Computed values

[r²SCAN] CoMnTe [F-43m]: E_form = -0.15 eV/atom
[r²SCAN+rVV10] NiAu₄S₃ [C2]: volume per atom = 20.1 Å³/atom
[r²SCAN] Co₂ZrO₄ [I4₁/a]: maximum altermagnetic spin splitting = 0.51 eV, average AM spin splitting = 0.119 eV, altermagnetic (AM) stabilisation energy ΔE = min(E_non-AM) − min(E_AM) = 18.3 meV per magnetic atom
[r²SCAN+rVV10] Cu₂FeGaTe₄ [P4̄m2]: volume per atom = 26.4 Å³/atom